Simulation summary

With r2SCAN meta-GGA, we obtain for Pd4Mn [I4/m, #87] a shear modulus of 53 GPa and a Young's modulus of 144 GPa.
Calculations on Tm4B3C4 [P-1] with r2SCAN meta-GGA yield a shear modulus of 56 GPa and a Young's modulus of 149 GPa.
Calculations on In4RhMg [I4/mcm, #140] with r2SCAN meta-GGA yield a shear modulus of 20 GPa and a Young's modulus of 55 GPa.
Calculations on CdK2GeS4 [I-42m, #121] with r2SCAN meta-GGA yield a shear modulus of 15 GPa and a Young's modulus of 38 GPa.
Calculations on Cr5SiB2 [I4/mcm, #140] with DFT (PBEsol) yield a shear modulus of 170 GPa and a Young's modulus of 422 GPa.
With r2SCAN+rVV10, we obtain for SrLiN [P4_2/mmc, #131] a shear modulus of 29 GPa and a Young's modulus of 76 GPa.
With r2SCAN meta-GGA, we obtain for Sr4Ga3Ge [Pmm2] a shear modulus of 22 GPa and a Young's modulus of 55 GPa.
Calculations on SnLi2S3 [C2/c, #15] with r2SCAN+rVV10 yield a shear modulus of 36 GPa and a Young's modulus of 86 GPa.
Calculations on Ca2NdTaO6 [Pc] with r2SCAN meta-GGA yield a shear modulus of 70 GPa and a Young's modulus of 180 GPa.
Calculations on SnZr3O8 [Fmm2, #42] with r2SCAN+rVV10 yield a shear modulus of 64 GPa and a Young's modulus of 174 GPa.
With r2SCAN+rVV10, we obtain for Al2Zn3Te6 [C2, #5] a shear modulus of 23 GPa and a Young's modulus of 58 GPa.
With r2SCAN meta-GGA, we obtain for PtAs [P6_3/mmc, #194] a shear modulus of 23 GPa and a Young's modulus of 65 GPa.